Calculations on 3C-silicon carbide [F-43m, #216] with DFT-LDA (remark: doubtful: it includes the strain energy of another functional's geometry) yield a total energy with respect to the P63mc structure (form 1) of 0.89 meV atom⁻¹.